AlNbSe₄I₄ (P1̄)
functional: r2SCAN+rVV10
formation energy per atom: -0.60 eV/atom

Mn3Fe2WO9 (P63cm)
functional: r2SCAN
formation energy per atom: -1.95 eV/atom

MgNi2Si (Pmmn)
functional: PBE
formation energy per atom: -0.40 eV/atom

Tl₄GeTe₃ (I4/mcm)
functional: r2SCAN+rVV10
formation energy per atom: -0.22 eV/atom

BiIrS (Pca21)
functional: vdW-DF3-opt2
formation energy per atom: -0.27 eV/atom

Fe2Hf3Ta2O13 (C2/m)
functional: PBE
formation energy per atom: -2.67 eV/atom

IrTeBr (P6₃mc)
functional: r2SCAN+rVV10
formation energy per atom: -0.31 eV/atom

NaPdSn₂F₁₁ (C2/m)
functional: r2SCAN
formation energy per atom: -2.49 eV/atom

LiHS (C2)
functional: r2SCAN
formation energy per atom: -0.87 eV/atom
measured: LiHS (phase not stated): formation enthalpy = -254.4 kJ/mol, or -0.8789 eV/atom

Th(AsO₄)Cl (C2/m)
functional: r2SCAN
formation energy per atom: -2.53 eV/atom

PdPtBr₄ (P4̄n2), no spin
functional: r2SCAN+rVV10
formation energy per atom: -0.30 eV/atom

elpasolite Cs₂NaYF₆
functional: r2SCAN
formation energy per atom: -3.60 eV/atom